DFT results

Compound; Symmetry; System; Theory; Remark; Quadrupole coupling eQVzz/h of ¹¹⁵In [MHz]; Net spin on the atom (in its Voronoi cell) [electrons]
bixbyite In2O3; Ia-3; Ge on In's site next to Mg on In's site, charge +1, spin 1/2, on the In site with 6 O at a mean 2.18 Å and the In site with 6 O at a mean 2.19 Å, about C1 symmetry, nucleus: In with 6 O at 2.16 to 2.32 Å, 2.32 Å from the atom with the most spin; r²SCAN on HSE06 geometries; a lower, rearranged state exists; 162; -0.005